Computed values

r²SCAN gives an O vacancy in a stack of amorphous HfO2 between TiN(111) electrodes with 5.2 more O per nm² (1.3 Å from the electrode's outer plane at interface 1, at a site bonded to 1 Hf + 3 Ti, 8.6×10¹³ per cm²) (remark: one site in one model; the defect moves or rebonds away from this site; not checked against measurements) a formation energy with EF at the electrode Fermi level, relative to O2 molecules of 5.74 eV, a ΔE_scav for O from this site to an interstitial position in the bulk-like part of the electrode (< 0 favourable) of 6.84 eV, an E_scav(O), this site → pre-existing V_N in the electrode (negative = exothermic) of 0.85 eV and an energy cost of taking O from this site to the nearer interface (negative = energy gain) of 0.00 eV.
r2SCAN on r2SCAN+rVV10 geometries gives an O atom (bonded to 2 Si of the surface) of reacted O3 (split into 2 × O (on Si) and O (on Co and Si)) on bare CoSi2(111) slab whose topmost trilayer is Si–Co–Si (coverage 0.91 per nm²) (remark: other products may be lower) an initial-state Bader charge of O (no core hole) of -1.61 e, a Bader charge of O with the core hole (hole charge included) of -0.97 e and an increase in the adsorbate's Bader electron population with the core hole (an overestimate of the charge transfer) of 0.38.
B2GP-PLYP-D3(BJ)//ωB97X-D3(BJ) predicts that the gas-phase dissociative electron attachment e⁻ + InH2(OEt) → InH2⁻ + OEt (remark: not checked against measurements; a structure keeps a stray imaginary mode) has a thermodynamic energy threshold E_thr at 0 K of 2.06 eV.
ωB97M-V//ωB97X-D3(BJ) gives the gas-phase dissociative ionization e⁻ + BMe(PH3) → BMe + PH3⁺ + 2 e⁻ (remark: not checked against measurements; a ground state's spin is unsure) a thermodynamic energy threshold E_thr at 0 K of 9.84 eV.
HSE predicts that tetragonal (P42/nmc) Hf0.5Zr0.5O2 with La on 6.25% of the cation sites, Si on 3.12% of the cation sites and compensating vacancies on 1.56% of the O sites (stress-free, one quasi-random Zr15Hf14La2SiO63 cell) (remark: not checked against measurements; the tetragonal cell is distorted, and is tetragonal only on average) has a calculated electronic band gap (counting any defect levels) of 5.75 eV.
HSE06 (partly with r2SCAN force constants) + T-matrix and Boltzmann transport gives In on Ge's site in diamond-cubic Ge [Fd-3m] (charge -1, no free-carrier scattering, 1e20 defects/cm³, 300 K, relaxation-time approximation) (remark: the same calculation in r2SCAN missed its lab check on dopants that give free carriers) a phonon frequency at 50% cumulative lattice thermal conductivity of 1.1 THz and a phonon MFP Λ at κ_cum/κL = 50% of 770 nm.
HISS gives silver incorporated on the titanium sublattice in rutile (titanium dioxide) (net spin 1 μB at charge 0 and 0 μB at charge -1, in a metastable form at charge 0) (remark: the spin is unsure; depends on the cell's size; this method missed its lab check) a charge-state transition level (-/0) referenced to the VBM of 1.07 eV and a charge-state transition level (-/0) under the CBM of 3.08 eV.
HSE06 at r2SCAN's lattice gives B on Si's site next to Hf on Si's site in beta-Si3N4 [P63/m] (charge -1, C1 but nearly Cs symmetry) a d_min(B–N) at the defect of 1.522 Å.
ωB97X-D3(BJ) gives gaseous IrHF2 (name: difluorohydridoiridium) a Hirshfeld charge on Ir of 0.37 e, a Hirshfeld charge on H of 0.04 e, a per-atom F Hirshfeld charge of -0.20 e, a Hirshfeld spin population ρ_spin(Ir) of 1.57, a Hirshfeld spin population ρ_spin(H) of 0.00 and a Hirshfeld spin population per F atom of 0.22.
HSE06 on r2SCAN geometries predicts that an O atom (bonded to 1 In, 1 Ga and 1 Zn; 3.53 Å from the defect) at an O vacancy (charge 0; the missing O was bonded to 1 In and 2 Zn; nearest metals In at 1.7 Å, Zn at 1.7 Å, Zn at 2.9 Å, Ga at 3.1 Å and Ga at 3.3 Å) in a-InGaZnO4 (low density, 5.24 g/cc) (remark: such values missed their lab check; a learned potential made the glass) has a ¹⁷O quadrupole coupling C_Q (eQV_zz/h) of 5.68 MHz.
PBEsol on HSE06 geometries gives antisite nitrogen on the gallium sublattice in α-gallium nitride (charge +3, spin 1/2, about Cs symmetry, nucleus: Ga with 4 N at 1.94 to 1.96 Å, 3.49 Å from the atom with the most spin) a nuclear quadrupole coupling constant (NQCC) of gallium-69 of 3.69 MHz and an atomic spin population (Voronoi partitioning) of -0.001 electrons.
HSE06 (relaxed in HSE06) predicts that an extra H2O (molecular or dissociated to form two hydroxyls) in amorphous In2O3 (at a site beside a void where it rests at charge 0 as two hydroxyls, with O bonded to In at 2.18 Å, In at 2.22 Å, In at 2.27 Å, and O bonded to In at 2.19 Å, In at 2.20 Å, In at 2.35 Å) (remark: a learned potential made the glass; not checked against measurements, and a related check on crystals missed; one site in one model) has an E_2OH − E_molecule of -0.11 eV.
harmonic transition-state theory on RPBE//rev-vdW-DF2 gives the reaction Ru(EtCp)2* + H* → Ru(EtCp)* + EtCpH* on Ru(10-15) (EtCpH: 1-ethylcyclopentadiene) (remark: the saddle is only one stage's, and another may be higher; DFT didn't follow the whole path) a log10(kf/s⁻¹) at 200 °C, per site at unit coverages of 0.7, a log10(kf/s⁻¹) at 300 °C, per site at unit coverages of 2.7, a log10(kf/s⁻¹) at 400 °C, per site at unit coverages of 4.1 and a log10 of the reverse rate constant in s⁻¹ at 300 °C, per site at unit coverages of -14.9.
GGA-PBEsol gives Ce-substituted Pca2₁ HfO2, 3.12% of cation sites (stress-free, one quasi-random Hf31CeO64 cell, lowest unconstrained path found for polarization reversal in 32 formula units) (remark: not checked against measurements) an energy barrier to polarisation reversal, ΔEb of 60.2 meV per formula unit.
r2SCAN+rVV10 gives the removal of one surface atom as GeBr4(g) on Si0.5Ge0.5(100)-(2×1), with one H on each dimer atom, after replacing 4.9 H per nm² by Br (1.23 nm² cell) (remark: not checked against measurements; an upper bound; one random arrangement of the alloy) an E_removal (easiest site found, any ligands from the surface) of 7.09 eV.
LDA on PBEsol geometries gives randomly distributed Cl_C substitutional defects in titanium carbide [Fm-3m, cubic] (2.9 per 100 lattice sites, or 6% of the C sites) a DOS at EF of 0.20 states/(eV atom).
PBEsol Born charges predicts that the cell's unreacted O-H bonds (5, held in place) around the step O-H* + RuCp2 → O-Ru(C5H5)* + CpH on hydroxylated α-cristobalite SiO2(101) (single silanols, 4.9 OH/nm²) (1.6 nm² cell) (remark: not checked against measurements; the product may have lower forms; rough, from few k-points) has a total infrared stretching intensity after the reaction step, polarised perpendicular to the surface of 22 km/mol.
r2SCAN + SOC + Boltzmann transport with a constant mean free path predicts that B33 HfNi [Cmcm] (r2SCAN structure, axes a < c < b) (remark: the same calculation in r2SCAN missed its lab check) has an apparent carrier concentration from the magnitude of the mean Hall coefficient at 295 K of 28.0 ×10²² cm⁻³ and a Hall mobility per nanometre of carrier mean free path (T = 295 K) of 0.154 cm2/V·s.
PBE0-D3(BJ) gives the gas-phase reaction PbBr3 → PbBr2 + Br a Pb-Br bond length to the leaving ligand in the reactant of 2.597 Å, a sum of Wiberg-Mayer bond orders to the leaving ligand of 0.86, a relaxed force constant of the bond that breaks of 130 N/m, a Bader charge of the leaving ligand in the reactant of -0.40 e and a De to unrelaxed fragments of 112 kJ/mol.
r2SCAN+rVV10 predicts that Hf0.5Zr0.5O2:B (Pca2₁, 12.5% cation-site substitution, 3.12% of O sites vacant for charge balance) (stress-free, one quasi-random Hf14Zr14B4O62 cell, lowest unconstrained path found for polarization reversal in 32 formula units) has a volume per cation at the transition state of 33.49 Å3 and a calculated electronic band gap (at the transition state) of 4.30 eV.
GGA-PBEsol gives Ru2 cluster on defective freestanding 1L-MoS2, with 1 of every 16 top-face S atoms missing (lowest form found, unreacted with the surface) (remark: the same calculation in r2SCAN+rVV10 missed its lab check; a cluster changed between flat and heaped in this method; the heaped form may be barely stable, or a saddle) an E_form per atom (vs. bulk metal) of 2.40 eV and a cluster binding energy per atom with respect to atoms in vacuum (> 0 if bound) of 5.37 eV.
HISS predicts that an O vacancy near the interface in Hf0.5Zr0.5O2/SiO2/Si(001) (1.1 Å into the amorphous Hf0.5Zr0.5O2 from interface 2, the first interface of SiO2 with Hf0.5Zr0.5O2, total charge +1, reaction: H in the O vacancy → the vacancy + H on a nearby anion) (remark: one path at one site in one model; not checked against measurements) has a forward reaction barrier of 3.23 eV, an energy of the transition state relative to the final state of 0.59 eV and a reaction energy of 2.64 eV.
optB88-vdW//r2SCAN+rVV10 gives HfCl4 adsorbed on a full inhibitor layer of 3-hexyne (bound by hexyne + H* → C6H11*; 2.7 per nm²) on amorphous MoO3 with 4.1 OH per nm² (a model of molybdenum's native oxide) (1.46 nm² cell) (remark: not checked against measurements; one patch of a glass that a learned potential made) an adsorption energy of the intact molecule, negative when bound of -1.04 eV.
r2SCAN+rVV10 gives a substrate-free HfO2 film 8 cation layers thick, cut parallel to the (112) plane of the tetragonal P42/nmc crystal (indexed on a 3.6 × 3.6 × 5.2 Å cell, bare) (remark: not checked against measurements; it may have no barrier to the lower form; only metastable; the k-mesh can miss a band edge) a bulk-referenced EA on the higher-vacuum-level side of the slab of 1.10 eV and an EA (bulk band edge, lower-vacuum-level surface) of 1.08 eV.